Task: estimate the ωB97M-V/SMD//B3LYP-D4 with no outer waters result for Cu(NH3)5(H2O)³⁺ (aq) (octahedrally coordinated, triplet spin state).
Answer: lowest Wiberg bond order from Cu to ammonia 0.26, largest WBI for Cu-N(ammine) bonds 0.35 and copper–water Wiberg bond order (WBO) 0.16